First-principles data

With r2SCAN+rVV10, we obtain for w-BeO with a 180° domain wall on (21-30) (at +4% biaxial strain transverse to the polar axis, IDB* domain wall, kink-to-kink distance 2½ cells, step carried by the kinks already present) a mean bond length of Be (inside a domain) of 1.679 Å, a mean bond length of Be (at the wall) of 1.674 Å and a mean bond length of Be (at the moving wall's transition state) of 1.680 Å.

With r2SCAN+rVV10, we obtain for wurtzite MgO with 12 Be for Mg in 16 formula units (lowest arrangement found, stress-free, space group Pmn21) (remark: not checked against measurements; the wurtzite cell's phonons weren't tested) a mean bond length of Be of 1.658 Å, an effective coordination number of Be of 3.9, a mean bond length of Mg of 1.938 Å and an effective coordination number of Mg of 4.